a-In-Ga-O (cation ratio In:Ga = 1:5), Ga atom (bonded to 4 O; 2.85 Å from the defect) at interstitial H (charge +1; as a hydroxyl; nearest metals Ga at 2.3 Å, Ga at 2.6 Å, Ga at 2.8 Å, Ga at 2.8 Å and Ga at 2.8 Å) by r2SCAN (remark: such values missed their lab check; a learned potential made the glass) => gallium-71 quadrupolar coupling C_Q -12.0 MHz, asymmetry η_Q of the quadrupole coupling tensor 0.65
a-In-Ga-O (cation ratio In:Ga = 3:1), Ga atom (bonded to 4 O; 3.57 Å from the defect) at an O vacancy (charge +2; the missing O was bonded to 3 In; nearest metals In at 2.5 Å, In at 2.6 Å, In at 2.9 Å, Ga at 3.1 Å and In at 3.2 Å) by HSE06 on r²SCAN geometries (remark: such values missed their lab check; a learned potential made the glass; includes a lasting rearrangement of the glass) => gallium-71 quadrupolar coupling C_Q -22.2 MHz
a-Ga-Zn-O (cation ratio Ga:Zn = 1:1), Ga atom (bonded to 4 O at 1.81 to 1.99 Å), pristine structure from quench run 4 by r²SCAN with semicore states (remark: such values missed their lab check; a learned potential made the glass) => gallium-71 quadrupolar coupling C_Q 31.7 MHz
a-Ga-Zn-O (cation ratio Ga:Zn = 2:1), Ga atom (bonded to 6 O; to 4 O without the defect; 2.66 Å from the defect) at interstitial H (charge -1; as a hydroxyl; nearest metals Ga at 2.5 Å, Ga at 2.7 Å, Ga at 3.1 Å, Ga at 3.3 Å and Ga at 3.3 Å) by LAK on r²SCAN geometries (remark: such values missed their lab check; a learned potential made the glass; metals trap two of the electrons; includes a lasting rearrangement of the glass) => gallium-71 quadrupolar coupling C_Q -21.5 MHz
amorphous In-Ga oxide (In:Ga = 1:1), Ga atom (neighbours O at 1.81, 1.87, 1.99 and 2.08 Å; H at 1.59 Å; nearest metal Ga at 3.04 Å; 1.58 Å from the defect) at an O vacancy with one H 3.2 Å away (charge -1; as H on metal; the missing O was bonded to 3 In and 1 Ga; the metals nearest to the vacant site are Ga at 1.7 Å, In at 1.8 Å, In at 2.5 Å, Ga at 3.6 Å and Ga at 3.7 Å) by LAK on r²SCAN geometries (remark: such values missed their lab check; a learned potential made the glass; metals trap two of the electrons, and in HSE06 such forms are almost never as stable as charge +1; the sign means little, as η is near 1) => gallium-71 quadrupolar coupling C_Q 15.8 MHz, asymmetry η_Q of the quadrupole coupling tensor 0.90
amorphous In-Ga oxide (In:Ga = 1:2), Ga atom (bonded to 4 O at 1.79 to 1.91 Å), defect-free, quenched sample 8 by LAK on r²SCAN geometries (remark: such values missed their lab check; a learned potential made the glass; the sign means little, as η is near 1) => gallium-71 quadrupolar coupling C_Q 11.8 MHz
amorphous InGaZnO_x (In/Ga/Zn molar ratio 1/3/2), Ga atom (neighbours O at 1.83, 1.83 and 1.94 Å; H at 1.55 Å; nearest metal Zn at 2.78 Å; 1.55 Å from the defect) at interstitial H (charge -1; as H on metal; nearest metals Ga at 1.6 Å, Zn at 2.3 Å, Zn at 2.4 Å, Ga at 2.7 Å and Zn at 3.1 Å) by HSE06 on r²SCAN geometries (remark: such values missed their lab check; a learned potential made the glass; usually not the lowest form at this charge) => gallium-71 quadrupolar coupling C_Q 23.7 MHz, asymmetry η_Q of the quadrupole coupling tensor 0.64
a-In-Ga-O (cation ratio In:Ga = 2:1), Ga atom (bonded to 4 O; 3.19 Å from the defect) at an O vacancy holding one H (charge +1; as H on metal; the missing O was bonded to 1 In and 2 Ga; nearest metals In at 1.6 Å, Ga at 1.9 Å, Ga at 3.2 Å, In at 3.2 Å and Ga at 3.3 Å) by HSE06 on r²SCAN geometries (remark: such values missed their lab check; a learned potential made the glass; includes a lasting rearrangement of the glass) => gallium-71 quadrupolar coupling C_Q -21.6 MHz
amorphous InGaZnO_x (In/Ga/Zn molar ratio 1/4/1), Ga atom (bonded to 5 O; 3.92 Å from the defect) at an O vacancy (charge 0; the missing O was bonded to 1 In, 2 Ga and 1 Zn; nearest metals Ga at 1.5 Å, Zn at 1.7 Å, Ga at 2.3 Å, In at 2.3 Å and Ga at 3.5 Å) by LAK on r²SCAN geometries (remark: such values missed their lab check; a learned potential made the glass) => gallium-71 quadrupolar coupling C_Q 15.1 MHz
a-Ga-Zn-O (cation ratio Ga:Zn = 5:1), Ga atom (bonded to 4 O; to 5 O without the defect; 2.43 Å from the defect) at an O vacancy (charge 0; the missing O was bonded to 2 Ga and 1 Zn; nearest metals Ga at 1.3 Å, Zn at 1.8 Å, Ga at 2.4 Å, Ga at 2.9 Å and Zn at 3.5 Å) by LAK on r²SCAN geometries (remark: such values missed their lab check; a learned potential made the glass; the sign means little, as η is near 1) => gallium-71 quadrupolar coupling C_Q -16.6 MHz
amorphous Ga₂O₃, Ga atom (bonded to 5 O; to 6 O without the defect; 3.03 Å from the defect) at interstitial H (charge -1; as a hydroxyl; nearest metals Ga at 2.4 Å, Ga at 2.5 Å, Ga at 2.6 Å, Ga at 2.6 Å and Ga at 2.9 Å) by r2SCAN (remark: such values missed their lab check; a learned potential made the glass; metals trap two of the electrons; includes a lasting rearrangement of the glass) => gallium-71 quadrupolar coupling C_Q 21.0 MHz, asymmetry η_Q of the quadrupole coupling tensor 0.46
amorphous InGaZnO_x (In/Ga/Zn molar ratio 1/2/1), Ga atom (bonded to 5 O; 3.34 Å from the defect) at an O vacancy holding one H (charge +1; as H on metal; the missing O was bonded to 2 In, 1 Ga and 1 Zn; nearest metals Zn at 2.0 Å, In at 2.2 Å, In at 2.3 Å, Ga at 2.5 Å and In at 3.3 Å) by HSE06 on r²SCAN geometries (remark: such values missed their lab check; a learned potential made the glass) => gallium-71 quadrupolar coupling C_Q 13.7 MHz
amorphous InGaZnO_x (In/Ga/Zn molar ratio 5/1/6), Ga atom (bonded to 4 O at 1.84 to 1.85 Å), pristine structure from quench run 7 by LAK on r²SCAN geometries (remark: such values missed their lab check; a learned potential made the glass) => gallium-71 quadrupolar coupling C_Q 13.7 MHz
InGaZnO₄ (amorphous, quench rate = 3 K/ps), Ga atom (bonded to 4 O at 1.81 to 1.88 Å) (the highest in coupling of 3 such), pristine structure from quench run 6 by LAK on r²SCAN geometries (remark: such values missed their lab check; a learned potential made the glass) => gallium-71 quadrupolar coupling C_Q 16.4 MHz
amorphous InGaZnO_x (In/Ga/Zn molar ratio 3/1/1), Ga atom (neighbours O at 1.83, 1.88 and 1.88 Å; H at 1.63 Å; nearest metal Ga at 3.14 Å; 1.63 Å from the defect) at an O vacancy holding two H (charge 0; as two H on metals; the missing O was bonded to 2 In and 1 Ga; nearest metals In at 1.8 Å, Ga at 2.0 Å, In at 2.9 Å, Zn at 3.1 Å and In at 3.3 Å) by r2SCAN (remark: such values missed their lab check; a learned potential made the glass; includes a lasting rearrangement of the glass) => gallium-71 quadrupolar coupling C_Q 8.0 MHz, asymmetry η_Q of the quadrupole coupling tensor 0.85
amorphous InGaZnO_x (In/Ga/Zn molar ratio 2/1/1), Ga atom (bonded to 5 O; 3.37 Å from the defect) at an O vacancy with one H 3.1 Å away (charge -1; as H on metal; the missing O was bonded to 1 Ga and 2 Zn; the metals nearest to the vacant site are Zn at 1.6 Å, Ga at 1.6 Å, Zn at 2.2 Å, Zn at 2.6 Å and In at 3.3 Å) by HSE06 on r²SCAN geometries (remark: such values missed their lab check; a learned potential made the glass; the structure isn't a minimum in HSE06; it may ionize in a larger cell; metals trap two of the electrons, and in HSE06 such forms are almost never as stable as charge +1) => gallium-71 quadrupolar coupling C_Q 14.5 MHz